Q: What does OFR2 give for the (010) surface of NbW3Mo [Fmm2] (9.0 Å film)?
A: The work function φ is 4.64 eV.

Q: What does MACE-MPA-0 (machine-learned potential) give for ordered ZrI₂Br₀.₇₅Cl₀.₂₅ [Cm] (remark: doubtful: it includes the strain energy of another functional's geometry)?
A: The enthalpy of mixing ΔH_mix from the Amm2 end members ZrI₂Cl and ZrI₂Br is -0.326 meV atom⁻¹.